| Crystal | System | Method | Highest Hirshfeld spin population on one C atom that bears no H | Minimum stockholder (Hirshfeld) spin population summed over the atoms of one CH group | Maximum Hirshfeld α − β electron population of any one CH group |
|---|---|---|---|---|---|
| gaseous PhCN⁺ | doublet, cation of: benzonitrile | ωB97X-D3(BJ) | 0.27 | 0.04 | 0.31 |